{"formula": "titanium chromium nitride TiCr3N4", "sg": "Pm-3m, #221", "xc": "DFT (PBE)", "remark": "doubtful", "formation energy from the elements [eV atom⁻¹]": -0.71}